Simulation summary

δ-titanium mononitride, La dopant on a Ti site, 1 in every 27 substituted; WC (remark: doubtful: it includes the strain energy of another functional's geometry); substitution energy E_sub: 4.7 eV
NaPd3Ge2 (Imma), Co substituting for Pd (site 2 of 2), 1 in 18; HSE06; substitution energy E_sub: 2.0 eV
monoclinic sodium indium rhodium oxide Na2InRhO4 (No. 10), Mg dopant on a Na site (site 1 of 2), 1 in every 8 substituted; r2SCAN+rVV10; substitution energy E_sub: -0.4 eV
orthorhombic Y2Pt3ZnGa4 intermetallic (No. 21), Au dopant on a Pt site (4-fold site), 1 in every 9 substituted; optB88-vdW (remark: doubtful: it includes the strain energy of another functional's geometry); substitution energy E_sub: 0.7 eV
rhombohedral lithium lutetium sulfide LiLuS2 (No. 166), N dopant on a S site, 1 in every 14 substituted; HSE06 (remark: doubtful: it includes the strain energy of another functional's geometry); substitution energy E_sub: 4.1 eV
Pb7SnSe3Te5 (P1), Sb substituting for Pb (site 2 of 7), 1 in 14; HSE06 (remark: doubtful: it includes the strain energy of another functional's geometry); substitution energy E_sub: 1.6 eV
CuBS2 (I-42d), Hg substituting for B, 1 in 10; PBEsol; substitution energy E_sub: 2.1 eV
trigonal cadmium zinc telluride Cd7ZnTe8 (No. 156), As dopant on a Te site (site 3 of 8), 1 in every 24 substituted; LDA (remark: doubtful: it includes the strain energy of another functional's geometry); substitution energy E_sub: 1.4 eV
BaHfS3 (Cmmm), O substituting for S (6-fold site), 1 in 18; PBEsol; substitution energy E_sub: -2.6 eV
rhombohedral hafnium tantalum vanadium carbide HfTaVC2 (No. 160), Si dopant on a C site (next to 3 Ta and 3 V), 1 in every 14 substituted; r2SCAN; substitution energy E_sub: 3.1 eV
monoclinic Pb7S3Se4 (No. 12), Cl dopant on a S site (site 1 of 2), 1 in every 9 substituted; revTPSS (remark: doubtful: it includes the strain energy of another functional's geometry); substitution energy E_sub: -0.1 eV
orthorhombic CuGeO3 (Pmma), Ag substituting for Ge, 1 in 8; PET-OMat-S+D3(BJ) (machine-learned potential) (remark: not the ground state); substitution energy E_sub: 5.7 eV